Calculated properties

| formula | functional | remark | Γ_ex per path for adatom exchange with a surface atom at 25 °C [s⁻¹] | Γ_ex per path for adatom exchange with a surface atom at 100 °C [s⁻¹] | Γ_ex per path for adatom exchange with a surface atom at 250 °C [s⁻¹] | Γ_ex per path for adatom exchange with a surface atom at 400 °C [s⁻¹] |
|---|---|---|---|---|---|---|
| single Mo adatom on the Cu(100) surface whose outermost layer is one-quarter Co | transition-state theory on PBEsol | not checked against measurements; a lower route may have been missed; functionals disagree on its spin; the added element's arrangement is assumed; the prefactor is assumed, and may be tenfold off | 22000 | 1.1e+06 | 9.5e+07 | 1.1e+09 |